Computed values

With r2SCAN+SOC, we obtain for P_S in monoclinic Y6ZnTe3S2 (C2/m, #12) (1-in-6 replacement) (remark: doubtful: it includes the strain energy of another functional's geometry) an energy of substitution of 0.6 eV. With r2SCAN+rVV10, we obtain for Rh_Mg in huanzalaite (MgWO4) (1-in-4 replacement) an energy of substitution of 6.1 eV. Calculations on GaSb with DD-r2SCANH yield a calculated largest energy gap near the Fermi level of 0.731 eV and a calculated HOMO-LUMO gap of 0.731 eV. Experiment gives it a band gap of 0.7 eV (cubic, 300 K). With rev-vdW-DF2, we obtain for the monoclinic OsBiSe (010) surface (P21/c, #14) (16.0 Å thick layer) an E_vac − E_CBM of 4.5 eV. With HSE06 hybrid DFT, we obtain for S substituting for O (site 3 of 5) in Lu2TiSiO7 (Cm) (1 in 21) (remark: doubtful: it includes the strain energy of another functional's geometry) an energy of substitution of 3.8 eV. With r2SCAN meta-GGA, we obtain for the monoclinic Ba4Ag2N (010) surface (P21/m, #11) (11.5 Å thick layer) a mean distance to the closest neighbouring atom of 2.732 angstrom and a minimum nearest-neighbour distance of 2.391 angstrom. Calculations on cinnabar CdTe (P3121) with HSE06 hybrid DFT yield a calculated largest energy gap near the Fermi level of 0.916 eV and a calculated HOMO-LUMO gap of 0.916 eV. Measurements on CdTe (F-43m) find a band gap of 1.45 eV (bulk). With r2SCAN meta-GGA, we obtain for Ti5Zn4Al (P4/mmm) a unit-cell parameter a of 2.815 angstrom, a c of 19.59 angstrom, a mass density of 5.648 g cm⁻³, a mean distance to the closest neighbouring atom of 2.778 angstrom and a minimum nearest-neighbour distance of 2.774 angstrom. Calculations on a sheet of WSnS2Se2 (Cm) (2 layers) with HSE06 hybrid DFT yield a N(E) within ~0.2 eV of EF of 0.245 states/eV per atom. With optB88-vdW, we obtain for CuNiAl4Ru4 (P4/m) a calculated band gap of 0.0 eV. Calculations on tetragonal Hf3ZrPd2 (P4mm, #99) with r2SCAN meta-GGA yield a N(E) within ~0.2 eV of EF of 0.628 states/eV per atom. With HSE12, we obtain for orthorhombic MgHg2SSe2 (Cmc21, #36) a calculated Eg^dir of 1.530 eV and a hole conductivity effective mass (directional harmonic mean) of 0.337 mₑ. Calculations on tetragonal MgPd5Zn2 (I4/mmm, #139) with HSE06 hybrid DFT yield a calculated band gap of 0.0 eV. Calculations on Al_Sc[0] in tetragonal Sc2Ga2Al (P4/mbm, #127) (30-atom cell, μi = μi(pure element)) with DFT (PBEsol) yield an E_f of 1.8 eV. With DFT (PBEsol), we obtain for Zn_Si in tetragonal ZrNi2Si2 (I4/mmm, #139) (1-in-10 replacement) a N(E) within ~0.4 eV of EF of 0.643 states/eV per atom. Calculations on the tetragonal CaTaGe (101) surface (P4/nmm, #129) (3.6 Å thick layer) with AM05 yield a N(E) within ~0.2 eV of EF of 0.784 states/eV per atom.